AgGa₃La₂ (space group P3m1) by r2SCAN meta-GGA -> per-atom electron population of the occupied La(5d) states 2.1, La 5d-band center vs. E_F (occupied states) -2.31 eV, per-atom electron population of the occupied La(4f) states 0.2, La 4f-band center vs. E_F (occupied states) -1.63 eV, per-atom electron population of the occupied Ag(4d) states 9.7, Ag 4d-band center vs. E_F (occupied states) -5.23 eV
Ba₂PPt₈ (space group Amm2) by r2SCAN meta-GGA -> principal component of the electric field gradient at the barium site 5.08 ×10²¹ V/m², asymmetry parameter η of the Ba EFG tensor 0.70, modulus of the barium nuclear quadrupole coupling e²Qq/h 29.0 MHz, max. NQR freq. (Ba) 15.6 MHz, principal component of the electric field gradient at the phosphorus site 2.65 ×10²¹ V/m², asymmetry parameter η of the P EFG tensor 0.33
Na₂O₆OsRb₂ (space group C2/m) by r2SCAN meta-GGA -> d_NN(Os–O) 1.86 Å, d_NN(Na–O) 2.35 Å, d_NN(Rb–O) 2.75 Å
PrRhO3 (space group Pnma) by r2SCAN shifted to the HSE06 gap -> refractive index for 589 nm light polarised parallel to the a-axis 3.09, index of refraction along b at a wavelength of 589 nm 2.93, n (E ∥ c, λ = 589 nm) 2.99
CaHBr (space group P4/nmm) by r2SCAN+rVV10 -> shear modulus 21.4 GPa, E 51.8 GPa, negative ratio of transverse to axial strain 0.21, D_calc 3.47 g/cc, hydrostatic bulk modulus 22.8 GPa, A_U 2.7; vs expt.: density 3.41 g/cm³ (PbFCl type)
AlF₆La (space group R3̄m) by r2SCAN shifted to the HSE06 gap -> static refractive index n(0) 1.51, high-frequency dielectric constant 2.27, RI at 589 nm 1.51, birefringence Δn at long wavelengths 0.017, double refraction for 589 nm light 0.017, Abbe no. 120
Ba₃OSSe (space group P2₁/m) by r2SCAN+rVV10 -> elastic modulus c46 2.8 GPa
Ag₃Au₂Ca₃ (space group P6̄2m) by r2SCAN meta-GGA -> mean atomic volume 23.4 Å3/atom
F₆KNaPu (space group P3̄1c) by r2SCAN+U -> mean atomic volume 18.6 Å3/atom
BaInNi₂ (space group P6₃/mmc) by r2SCAN meta-GGA -> CIELAB lightness L* 76, redness (a*) 0.00, b* value -4, C*_ab 4
Al₅NiTi (space group P4/mmm) by r2SCAN meta-GGA -> shear modulus 71.9 GPa, E 180 GPa, negative ratio of transverse to axial strain 0.25, D_calc 3.77 g/cc, hydrostatic bulk modulus 120 GPa, A_U 0.15
IIrTe (space group P2₁/m) by r2SCAN+rVV10 -> per-atom electron population of the occupied Ir(5d) states 8.1, centroid of the occupied Ir 5d PDOS (E_VBM = 0) -2.58 eV, per-atom electron population of the occupied Te(5s) states 1.8, centroid of the occupied Te 5s PDOS (E_VBM = 0) -11.62 eV, per-atom electron population of the occupied Te(5p) states 4.0, centroid of the occupied Te 5p PDOS (E_VBM = 0) -3.44 eV
Br₄Cl₂TcTl₂ (space group C2/m) by r2SCAN+rVV10 -> principal component of the electric field gradient at the bromine site 27.5 ×10²¹ V/m², asymmetry parameter η of the Br EFG tensor 0.12, modulus of the bromine nuclear quadrupole coupling e²Qq/h 205 MHz, max. NQR freq. (Br) 103 MHz, principal component of the electric field gradient at the chlorine site 13.1 ×10²¹ V/m², asymmetry parameter η of the Cl EFG tensor 0.01
C₂H₆CdCl₂N₁₀ (space group P2₁/c) by r2SCAN+rVV10 shifted to the HSE06 gap -> photon energy hν at the 1 per micron onset of direct absorption 5.44 eV, calculated offset of the absorption onset above the band gap 0.08 eV, photon energy hν at the 10 per micron onset of direct absorption 5.46 eV, direct optical absorption coefficient α at λ = 589 nm 0.00 per μm, η_max of an ideal 0.5 μm thick solar cell (direct transitions only) 0.0 %
fingerite (Cu₁₁O₂₆V₆) by r2SCAN meta-GGA -> energy separation to the next valence band of the same spin 0.00 eV
C₂H₇BaO₈P (space group P2₁/c) by r2SCAN+rVV10 shifted to the HSE06 gap -> static refractive index n(0) 1.60, high-frequency dielectric constant 2.55, RI at 589 nm 1.61, birefringence Δn at long wavelengths 0.072, double refraction for 589 nm light 0.074, Abbe no. 67
RhRu₂Y₃ (space group Cmmm) by r2SCAN meta-GGA -> mean Bader basin volume V_Bader of Y 14.4 Å³, mean Bader basin volume V_Bader of Ru 24.9 Å³, mean Bader basin volume V_Bader of Rh 24.8 Å³
Ba4Nb3VO12 (space group Im-3m) by r2SCAN+U -> interband ε_2 at 0.5 eV 0.57, interband ε_2 at 0.75 eV 0.01, interband ε_2 at 1 eV 0.44, interband ε_2 at 1.25 eV 20, interband ε_2 at 1.5 eV 7.3, interband ε_2 at 2 eV 1.9
MgAs2S4 (space group C2/m) by r2SCAN+rVV10 -> bulk modulus divided by modulus of rigidity 1.31, longitudinal sound velocity 4.04 km s⁻¹, transverse elastic wave velocity v_t 2.48 km s⁻¹, mean sound velocity v_m 2.74 km s⁻¹, T_Debye 293 K, κ_ph,min 0.65 W m-1 K-1
AtBr₃Cs₄ (space group Cmmm) by r2SCAN+rVV10 -> c-axis hole effective mass 1.2 m_e, m_h* (∥ a) 14 m_e
GeNb₅Sn₂ (space group I4/mcm) by r2SCAN meta-GGA -> interband ε_2 at 0.5 eV 63, interband ε_2 at 0.75 eV 53, interband ε_2 at 1 eV 39, interband ε_2 at 1.25 eV 32, interband ε_2 at 1.5 eV 27, interband ε_2 at 2 eV 22
Al₁₃Fe₂ (space group P1̄) by r2SCAN meta-GGA (remark: metallic, and in good metals electrons carry most of the heat) -> bulk modulus divided by modulus of rigidity 1.75, longitudinal sound velocity 7.16 km s⁻¹, transverse elastic wave velocity v_t 4.08 km s⁻¹, mean sound velocity v_m 4.53 km s⁻¹, T_Debye 549 K, κ_ph,min 1.4 W m-1 K-1
Ta2Ir2AlSb (space group I-42d) by r2SCAN meta-GGA -> calculated VBM–CBM gap 0.81 eV
HeO₆Zn₆ (space group Pm3̄) by r2SCAN shifted to the HSE06 gap -> photon energy hν at the 10 per micron onset of direct absorption 3.75 eV, direct optical absorption coefficient α at λ = 589 nm 0.00 per μm, η_max of an ideal 0.5 μm thick solar cell (direct transitions only) 3.8 %
hexagonal F₆K₂Mn by r2SCAN+U -> m_e* (DOS) 14 m_e, conduction band effective density of states N_c at room temperature 1.2e+21 cm⁻³, ΔE to next CB (same spin) 0.00 eV, energy of the opposite-spin conduction band minimum above the CBM 0.66 eV, hole mass 19 m_e, density of states effective mass of holes 22 m_e
Ba2IrPdGa6 (space group R-3m) by r2SCAN meta-GGA -> per-atom electron population of the occupied Ba(5p) states 5.9, Ba 5p-band center vs. E_F (occupied states) -13.97 eV, per-atom electron population of the occupied Ir(5d) states 8.1, Ir 5d-band center vs. E_F (occupied states) -3.14 eV, per-atom electron population of the occupied Pd(4d) states 9.3, Pd 4d-band center vs. E_F (occupied states) -3.65 eV
BaSr₃Zn (space group C2/m) by r2SCAN meta-GGA -> magnetic moment at the Ba site 0.05 Bohr magnetons, magnetic moment at the Zn site 0.24 Bohr magnetons
BaNO₂Ta (space group P4/mmm) by r2SCAN meta-GGA -> per-atom electron population of the occupied N(2p) states 4.4, centroid of the occupied N 2p PDOS (E_VBM = 0) -1.75 eV
C₂₂H₂₈N₄O₆ (space group P1̄) by r2SCAN+rVV10 -> hull distance 146 meV per atom, crystal binding energy relative to isolated atoms 4.82 eV per atom, D_calc 1.47 g/cc
Mg₁₅Ti (space group P6̄m2) by r2SCAN meta-GGA -> magnetic moment 0.00 μB per atom
LiO₄VZn (space group Imma) by r2SCAN meta-GGA -> hull distance 20 meV per atom, crystal binding energy relative to isolated atoms 5.03 eV per atom, D_calc 4.42 g/cc; vs expt.: LiO4VZn (spinel, Fd-3m): density 4.34 g/cm³ (high-pressure spinel form, X-ray density)
La₂P₂PdPt (space group P6̄m2) by r2SCAN meta-GGA -> mean atomic volume 21.2 Å3/atom